Calculated properties

Al3PO7 [R3m] by r2SCAN+D4 -> computed bandgap 6.34 eV
wurtzite SiGe [P63mc], pressure: 1.5 GPa by PBEsol -> computed bandgap 0.32 eV [measured: Si0.5Ge0.5 (alloy, amorphous): optical gap 1.43 eV (film, hydrogenated a-Si,Ge:H, about 50 at.% Ge, magnetron sputtered, Tauc plot)]
oxygen [P42/mnm] by HISS -> computed bandgap 5.29 eV
hafnium orthosilicate [F-43m] by r2SCANh -> computed bandgap 6.17 eV [measured: HfSiO4 (amorphous): band gap 6.0 eV]
Ta5WCN5 [P3m1] by LDA -> computed bandgap 0.00 eV
rock salt barium telluride [Fm-3m] by r2SCANh -> computed bandgap 2.47 eV
Sb2O3 [P21/c], -3.6% biaxial strain in the (010) plane, other dimensions held by DD-RSH-CAM -> computed bandgap 3.55 eV [measured: unstrained Sb2O3 (phase not stated): band gap 4.2 eV]
As1 Na2 S4 Sc1 [P2/m], constrained to the Na2ScSbS4 lattice by HSE06 -> computed bandgap 2.04 eV
As1 Pd2 Si1 Sr1 [I4mm], constrained to the SrPd2SiP lattice by r2SCAN -> computed bandgap 0.00 eV
Ba2 Lu1 O6 P1 [Fm-3m], (001) in-plane biaxial strain of -0.8% by HISS+SOC -> computed bandgap 7.10 eV
Al1 K1 O4 Si1 [I-4], under biaxial strain of +3.6% in the (110) plane, other dimensions fixed by LDA -> computed bandgap 4.12 eV
Al1 As1 In3 Sb3 [Pm] by SCAN0 -> computed bandgap 0.89 eV